Computed values

When LaYAl$_{2}$O$_{6}$ (space group Imm2) (under +1.8% shear between [001] and [100]) is calculated with GGA-PBEsol (remark: doubtful), the orientationally averaged effective hole mass (harmonic average) is 1.615 m_0.
When TiSi$_{3}$O$_{8}$ (space group P3) (pressurized to 1.5 GPa) is calculated with LAK, the orientationally averaged effective hole mass (harmonic average) is 1.942 m_0.
We ran GGA-PBE on CdHgSTe (space group P2) (biaxially strained by -1.5% in the (100) plane) and found that its orientationally averaged effective hole mass (harmonic average) is 0.487 m_0, its E$_{strain}$ is 2.749 meV atom⁻¹ and its half-trace of the in-plane stress tensor (compression negative) is -0.980 GPa.
When Cd$_{3}$Be$_{3}$SSe$_{5}$ (space group P3m1) ((0001) in-plane biaxial strain of -4.5%, no out-of-plane cell relaxation) is calculated with PBEsol+D3, the orientationally averaged effective hole mass (harmonic average) is 0.376 m_0.
When ScPb$_{2}$TaO$_{6}$ (space group Pmm2) (uniaxial ε_[001] = +2%, ε$_{⊥}$ = 0) is calculated with GGA-PBE (remark: doubtful), the orientationally averaged effective hole mass (harmonic average) is 0.637 m_0.
When SnSi4Ge5 (space group Cm) is calculated with GGA-PBE, the orientationally averaged effective hole mass (harmonic average) is 0.090 m_0, the G$_{H}$ is 49.45 GPa, the E$_{VRH}$ is 118.6 GPa, the Poisson's ratio (Voigt–Reuss–Hill average) is 0.199 and the theoretical Vickers hardness (H$_{v}$, empirical model) is 7.467 GPa.
When Ge$_{2}$As$_{2}$Te$_{5}$ (space group P$\bar{3}$m1) ((0001) in-plane biaxial strain of +1.6%, no out-of-plane cell relaxation) is calculated with rSCAN (remark: doubtful: the gap is so narrow that the bands may be inverted), the orientationally averaged effective hole mass (harmonic average) is 0.137 m_0.
We ran GGA-PBEsol on Sn2GeSiO8 (space group Cmmm) (-2% uniaxial strain along [010]) and found that its orientationally averaged effective hole mass (harmonic average) is 1.319 m_0, its E$_{strain}$ is 6.323 meV atom⁻¹ and its longitudinal stress in uniaxial tension (+) or compression (−) is -9.533 GPa.
We ran DFT-LDA on orthorhombic calcium hafnium oxide ((100) in-plane biaxial strain of +1.5%, no out-of-plane cell relaxation) and found that its orientationally averaged effective hole mass (harmonic average) is 0.812 m_0, its E$_{strain}$ is 6.367 meV atom⁻¹ and its half-trace of the in-plane stress tensor (compression negative) is 5.842 GPa.
We ran r²SCAN on cubic rubidium tribromoplumbate and found that its orientationally averaged effective hole mass (harmonic average) is 0.171 m_0.
We ran GGA-PBE on KYTi2O6 (space group P4/mmm) (remark: doubtful) and found that its orientationally averaged effective hole mass (harmonic average) is 1.162 m_0.
When NbS$_{2}$Cl$_{2}$ (space group C2/m) (-1.6% strain applied along the [100] axis) is calculated with DFT-LDA (remark: doubtful), the orientationally averaged effective hole mass (harmonic average) is 1.902 m_0.
When SrCaO2 (space group P-6m2) is calculated with PBE+D3, the orientationally averaged effective hole mass (harmonic average) is 0.795 m_0.
We ran DFT-LDA on lead zirconate titanate 50/50 (Pb$_{2}$ZrTiO$_{6}$) (space group Amm2) (-1% strain applied along the [100] axis) (remark: doubtful) and found that its orientationally averaged effective hole mass (harmonic average) is 0.531 m_0.
When a 2D sheet of ordered GaSe$_{0.25}$S$_{0.75}$ (uniaxial strain of +1.6% in the sheet plane, transverse to the shortest primitive vector) is calculated with r2SCAN+D3(BJ) (remark: doubtful), the orientationally averaged effective hole mass (harmonic average) is 2.563 m_0.
When LiAuTa$_{2}$O$_{6}$ (space group R3) is calculated with GGA-PBE (remark: doubtful), the orientationally averaged effective hole mass (harmonic average) is 1.509 m_0.